First-principles data

| formula | case | theory | distance from Na to C (the 4 nearest C) [Å] | stretching force constant between Na and C (the 4 nearest C) [eV/Å²] | distance from Na to C (the 5th to 10th nearest C) [Å] | stretching force constant between Na and C (the 5th to 10th nearest C) [eV/Å²] |
|---|---|---|---|---|---|---|
| diamond (C) | sodium interstitial, net charge +1 e | r2SCAN meta-GGA | 1.73 | 28.2 | 1.91 | 14.9 |